- MnSbS2Cl (space group Pnma, no. 62): r2SCAN+rVV10 volume 21.8 Å³/atom
- InSn3Te4 (space group Pm-3m, no. 221): anisotropic Eliashberg theory in PBEsol superconducting temperature by anisotropic Eliashberg theory 0.8 K